Computed values

formula, symmetry, case, method, remark, result
W, "Pm-3n, cubic", "F_{i} diffusion, under 1 bar each of HF and H2, as if the solution stayed dilute and no compound formed", RPBE + harmonic transition-state theory on rescaled r2SCAN geometries and vibrations, not checked against measurements, log₁₀ of the permeability Φ (atoms m⁻¹ s⁻¹) at 100 °C -59.5; log₁₀ of the permeability Φ (atoms m⁻¹ s⁻¹) at 400 °C -25.3; log₁₀ of the permeability Φ (atoms m⁻¹ s⁻¹) at 800 °C -9.4
asymmetric 40.5° grain boundary (5 -14 3)/(-5 -13 6) (Σ23) in CsCl-type NiAl, -, -, RPBE, not checked against measurements, grain boundary energy 1.14 J m-2
zinc-blende GeSi, F-43m, interstitial Ag, DFT-r2SCAN, -, Bader charge on Ag for defect charge state q = +1 0.04 e
single bromine solute atom on a substitutional site 4.7 Å below the (111) surface of aluminum, -, -, r2SCAN+rVV10 on rescaled rev-vdW-DF2 geometries, the same calculation in rev-vdW-DF2 missed its lab check on pure metals, "reaction energy for substituting Br for Al, consuming HBr(g) and yielding ½ H2(g) and Al(s) 2.54 eV"
EI fragmentation RuH(PF3)2 + e⁻ → [PF3]⁺ + RuH(PF3) + 2e⁻ (gas phase), -, -, r2SCAN-D4//ωB97X-D3(BJ), not checked against measurements, thermodynamic threshold energy at 0 K 12.87 eV
RuAl, "Pm-3m, cubic", "Au diffusion via vacancies, on Ru's site, paired with a vacancy of Ru, rich limits set by the pure elements or spontaneous vacancies, ignoring other compounds", RPBE on r2SCAN geometries, the same calculation in r2SCAN missed its lab check; an upper bound; diffusion in real samples may be far faster, diffusion activation energy at the equilibrium vacancy concentration under Ru-rich conditions 3.69 eV; diffusion activation energy at the equilibrium vacancy concentration under Al-rich conditions 2.43 eV
InGaZnO4 quenched into the amorphous state at 3 K ps⁻¹, -, "O atom (bonded to 1 Ga and 2 Zn at 1.82 to 1.96 Å), defect-free, quenched sample 1", HSE06 on r2SCAN geometries, such values missed their lab check; a learned potential made the glass, oxygen-17 quadrupolar coupling C_Q -4.51 MHz
clean Ru(0001), -, "reaction Ru(dmbd)(CO)3 → Ru(dmbd)(CO)3* (between the inhibitors; Ru(dmbd)(CO)3 = tricarbonyl(2,3-dimethylbutadiene)ruthenium) at a full inhibitor layer of aniline (bound by aniline → C6H6N* + ½ H2; 1.9 per nm²), 1.57 nm² cell", r2SCAN+rVV10, not checked against measurements; the top may be a constrained point on the way into the layer, apparent activation energy relative to the separated reactants -0.55 eV; ΔE‡ (from the adsorbed state) 0.34 eV
α-Ga2O3, R-3c, "interstitial Cu, with the pure elements as reservoirs", r2SCAN with HSE06 band edges, a lower state may be missing; not checked against measurements, energy of defect formation with the Fermi level at the gap centre 2.36 eV; defect charge state q (E_F at midgap) 2 e
atomic Cl adsorbed on Co(0001), -, -, detailed balance with unit sticking on r2SCAN+rVV10//rev-vdW-DF2, the same calculation in rev-vdW-DF2 missed its lab check on binding energies, "desorption rate constant at 200 °C, log10(k/s⁻¹) -28.0; desorption rate constant at 300 °C, log10(k/s⁻¹) -20.6; desorption rate constant at 400 °C, log10(k/s⁻¹) -15.4"
Al-terminated θ-CuAl2(110) under a thin melt-quenched SiC layer, -, "layer of 44 atoms per nm², mean of 2 samples, cut with its top layer 1.35 Å above the next (Al) layer, termination variant 1, 163 Å² surface cell", DFT-r2SCAN, a learned potential made the layer, mean Al-C bond length between added atoms and substrate 2.08 Å; mean Al-Si bond length between added atoms and substrate 2.65 Å
amorphous InGaZnO_x (In/Ga/Zn molar ratio 2/3/1), -, "In atom (neighbours O at 2.08, 2.09, 2.14 and 2.31 Å; H at 2.07 Å; nearest metal Ga at 2.95 Å; 1.93 Å from the defect) at an O vacancy holding one H (charge 0; as H on metal; the missing O was bonded to 1 In and 2 Ga; nearest metals Ga at 1.9 Å, In at 1.9 Å, Ga at 2.1 Å, Ga at 3.1 Å and Ga at 3.6 Å)", LAK on r2SCAN geometries, a learned potential made the glass; this form is never the stable one in HSE06, l = 0 component of the spin population in the atom's PAW augmentation sphere 0.041 electrons; n_p↑ − n_p↓ within the atomic PAW sphere 0.028 electrons; d-orbital spin population in the atom's PAW sphere 0.006 electrons
clean (111) facet of bixbyite-structured In2O3, -, "surface In atom (bonded to 5 O, and to O of the adsorbate; 0.9 Å below the adsorbate-free surface's top heavy atom; one of 2 alike) beside reacted acetylacetone (enol) (split into C5H7O2 (on In) and H (on O)), coverage 0.56 per nm²", r2SCAN on r2SCAN+rVV10 geometries, other products may be lower, "net Bader charge of the indium atom in the ground state 1.95 e; final-state Bader charge of In, including the core-hole charge 2.40 e; initial-state In 3d5/2 CLS range over like atoms (max − min) 0.12 eV"
"WCl6 adsorbed on fluorinated α-Al2O3(0001), with 15.3 bridging F per nm²", -, "coverage 0.73 per nm², intact", ωB97M-V//r2SCAN+rVV10, not checked against measurements, "energy of adsorption, negative when adsorption is favorable -0.41 eV"
gas-phase reaction CoCp(CO)2 → Co(CO)2 + Cp, -, -, a collision-limit estimate on CCSD(T)//PBE0-D3(BJ) with Lindemann falloff, not checked against measurements; a large T1 diagnostic, "log k upper limit (base 10, k in s⁻¹) at 300 °C and 100 Pa N2 -16.4"
Ir3Ta, "Pm-3m, cubic", "slip by 1/2[1-10] on the (111) plane, between atomic planes 2.25 Å apart", RPBE on r2SCAN geometries, not checked against measurements, "unstable stacking fault energy γ_usf with relaxation only normal to the slip plane 1654 mJ/m²; generalised stacking fault energy at complete slip, with relaxation restricted to the normal direction 800 mJ/m²"
amorphous oxide of In and Ga in the atomic ratio 1:2, -, "Ga atom (bonded to 4 O; to 5 O without the defect; 3.70 Å from the defect) at interstitial H (charge -1; as H on metal; nearest metals In at 1.8 Å, Ga at 2.1 Å, Ga at 3.1 Å, Ga at 3.4 Å and Ga at 3.7 Å)", DFT-r2SCAN, such values missed their lab check; a learned potential made the glass; usually not the lowest form at this charge, C_Q (e²qQ/h) of ⁷¹Ga -22.0 MHz; quadrupolar asymmetry parameter η_Q 0.88
splitting of a free HfF2Cl molecule into neutral HfF2 and Cl fragments, -, -, CCSD(T)//ωB97X-D3(BJ), not checked against measurements; the spin-orbit correction may lower a closed shell slightly too much, BDE(0 K) 4.91 eV
amorphous Al2O3 on amorphous SiO2, -, Si atom (bonded to 4 O at 1.58 to 1.66 Å; 0.3 Å into the amorphous Al2O3 from the interface) in a stack, HSE06 ΔSCF, atoms' shifts narrowly missed their lab check; one small model of the interface; the frozen core made Si's shifts 12% too large in test molecules; includes this model's interface dipole, ΔBE(Si 2p) vs. the amorphous SiO2 interior mean 1.16 eV
gas-phase dissociation AlH3(NEtMe2) → AlH3 + NEtMe2, -, -, CCSD(T)//ωB97X-D3(BJ), not checked against measurements, BDE(0 K) 1.38 eV
one-electron reduction of [Ce(OH)3(H2O)4]⁺ to [Ce(OH)2(H2O)5]⁺ with uptake of one H⁺ in water, -, -, r2SCAN-D4/SMD//B3LYP-D4 with no outer waters, "the same calculation in ωB97M-V/SMD missed its lab check; the method's mean absolute error on like measurements is 0.26 V; Ce's f orbital was held fixed, which can move it by several kJ/mol", standard potential E° vs. SHE 0.29 V
an SnS-type monolayer of SnSe, -, "at +4% strain along the armchair axis with the other axis held, relaxed from a polar start", DFT (LDA), not checked against measurements, 2D stress in the armchair direction (tensile positive) 1.21 N/m; 2D stress in the zigzag direction (tensile positive) 0.93 N/m
VC, "Fm-3m, cubic", "H_{i} diffusion, no tunneling", r2SCAN+rVV10 + harmonic transition-state theory on rescaled r2SCAN geometries and vibrations, "not checked against measurements; run without spin, though r2SCAN would give the crystal moments; most of the impurity would be trapped at vacancies, so a measured diffusivity would be lower", "log10 of the diffusion coefficient in m²/s at 100 °C -10.4; log10 of the diffusion coefficient in m²/s at 400 °C -8.6; log10 of the diffusion coefficient in m²/s at 800 °C -7.7; effective activation energy of diffusivity, −k_B d(ln D)/d(1/T), at 400 °C 0.31 eV; log10 of the diffusion pre-exponential factor D_0 (m²/s) at 400 °C -6.3"
amorphous In-Ga-Zn oxide (In:Ga:Zn = 3:1:2), -, "O atom (neighbours Zn at 1.89 Å (which has 5 O), Ga at 2.01 Å (5 O), In at 2.13 Å (5 O), Ga at 2.13 Å (5 O); 3.83 Å from the defect) at an O vacancy holding two H (charge 0; as two H on metals; the missing O was bonded to 2 In and 1 Ga; nearest metals In at 1.8 Å, Ga at 2.1 Å, In at 2.4 Å, Ga at 3.1 Å and Zn at 3.4 Å)", LAK ΔSCF on r2SCAN geometries, not checked against measurements; a learned potential made the glass; includes a lasting rearrangement of the glass, oxygen 1s core-level binding energy minus its mean value in the film without defects 0.19 eV
near-interface H interstitial in SiO2/Si(110), -, "0.1 Å into the Si from interface 2, bonded to 2 Si at charge +1, bonded to 1 Si at charge -1, Fermi level at the VBM of Si, against H2 molecules", HISS, one site in one model; not checked against measurements, formation energy (q = 0) 1.51 eV; formation energy (q = -1) 2.35 eV
gas-phase dissociative electron attachment e⁻ + SiMe3(CH2Ph) → SiMe3⁻ + CH2Ph, -, -, ωB97M-V//ωB97X-D3(BJ), not checked against measurements, thermodynamic threshold energy at 0 K 2.62 eV
Ir⁺ + Br⁻ ion-pair channel in gas-phase electron–IrBr collisions, -, -, r2SCAN-D4//ωB97X-D3(BJ), not checked against measurements; a ground state's spin is unsure, thermodynamic threshold energy at 0 K 8.75 eV
the gas-phase ion-pair formation e⁻ + CFI3 → CI3⁺ + F⁻ + e⁻, -, -, CCSD(T)//ωB97X-D3(BJ), not checked against measurements, thermodynamic threshold energy at 0 K 8.27 eV
bare Mo(110), -, "Mo(CO)6 adsorbed on a full inhibitor layer of (dimethylamino)trimethylsilane (bound by SiMe3(NMe2) → SiC5H14N* + ½ H2; 2.0 per nm²), 1.54 nm² cell", r2SCAN+rVV10, it binds more strongly between the inhibitors; its electronic state is in doubt, minimum O(molecule)–H(inhibitor) distance 2.43 Å; z-position of the precursor Mo relative to the top heavy atom of the undisturbed layer 2.4 Å; Bader net charge of the adsorbate -0.09 e
"Si(100)-(2×1), with one OH and one H on each dimer, and every OH on the same side of the row", -, "surface Si atom (bonded to H and 2 Si, and to C of the adsorbate; 1.4 Å below the adsorbate-free surface's top heavy atom) beside reacted CO (inserted into a surface Si-Si bond), coverage 0.85 per nm²", HSE06 ΔSCF on r2SCAN+rVV10 geometries, other products may be lower, Si 2p3/2 core-electron binding energy (CEBE) from the adsorbate-free substrate's vacuum level on a scale anchored to one measured line 104.03 eV; Si 2p3/2 core-level shift with respect to the substrate line 0.35 eV
2H-MoSe2, -, C interstitial (C_{i}), G0W0 from r2SCAN + r2SCAN+rVV10 relaxation energies, a lower state may be missing; not converged with the cell's size; not checked against measurements, (0/-1) thermodynamic transition level above the valence band edge 0.77 eV
C, "Fd-3m, cubic", -, PBEsol (partly with r2SCAN force constants) + 3- and 4-phonon and isotope scattering, not checked against measurements, average scattering rate τ⁻¹ of 4 THz phonons at 300 K 4.2 ns⁻¹; average scattering rate τ⁻¹ of 6 THz phonons at 300 K 8.3 ns⁻¹; average scattering rate τ⁻¹ of 8 THz phonons at 300 K 13 ns⁻¹; average scattering rate τ⁻¹ of 12 THz phonons at 300 K 19 ns⁻¹; average scattering rate τ⁻¹ of 16 THz phonons at 300 K 22 ns⁻¹; average scattering rate τ⁻¹ of 24 THz phonons at 300 K 42 ns⁻¹